Task: estimate the RPBE//rev-vdW-DF2 result for the reaction Ni(iPr-dad)2(g) + 1/2 Si2Cl6(g) + 3/2 H2(g) → NiSi(s) + 4 CH3C(CH2)NH2(g) + 2 C2H2(g) + 3 HCl(g) (iPr-dad: 1,4-diisopropyl-1,4-diazabutadiene) (remark: this method missed its lab check, putting depositions too far uphill).
Answer: electronic energy of reaction 5.23 eV, reaction Gibbs energy at 200 °C with all gaseous species at partial pressures of 1 bar -0.26 eV, reaction Gibbs energy at 300 °C with all gaseous species at partial pressures of 1 bar -1.32 eV and reaction Gibbs energy at 400 °C with all gaseous species at partial pressures of 1 bar -2.39 eV

Q: What does rev-vdW-DF2 give for the reaction Ru(dmpd)2(g) + 39 O3(g) → Ru(s) + 14 CO2(g) + 39 O2(g) + 11 H2O(g) (dmpd: 2,4-dimethylpentadienyl) (remark: this method missed its lab check, putting depositions too far uphill)?
A: The electronic energy of reaction is -132.05 eV, the reaction Gibbs energy at 200 °C with all gaseous species at partial pressures of 1 bar is -148.14 eV, the reaction Gibbs energy at 300 °C with all gaseous species at partial pressures of 1 bar is -151.63 eV and the reaction Gibbs energy at 400 °C with all gaseous species at partial pressures of 1 bar is -155.03 eV.

Q: What does rev-vdW-DF2 give for the reaction 10/3 RhAl(s) + [RhCl(CO)2]2(g) → 4/3 Al2O3(s) + 2/3 AlCl3(s) + 16/3 Rh(s) + 4 C(s) (remark: this method missed its lab check, putting depositions too far uphill)?
A: The electronic energy of reaction is -11.28 eV, the reaction Gibbs energy at 200 °C with all gaseous species at partial pressures of 1 bar is -9.31 eV, the reaction Gibbs energy at 300 °C with all gaseous species at partial pressures of 1 bar is -8.92 eV and the reaction Gibbs energy at 400 °C with all gaseous species at partial pressures of 1 bar is -8.53 eV.

Task: estimate the RPBE//rev-vdW-DF2 result for the reaction 7 AlH3(N(CH3)3)(g) + Ti(CH3)Cl3(g) → Al3Ti(s) + AlH2(CH3)(g) + 3 AlH2Cl(g) + 7 N(CH3)3(g) + 13/2 H2(g) (remark: this method missed its lab check, putting depositions too far uphill).
Answer: electronic energy of reaction 0.75 eV, reaction Gibbs energy at 200 °C with all gaseous species at partial pressures of 1 bar -5.73 eV, reaction Gibbs energy at 300 °C with all gaseous species at partial pressures of 1 bar -6.96 eV and reaction Gibbs energy at 400 °C with all gaseous species at partial pressures of 1 bar -8.19 eV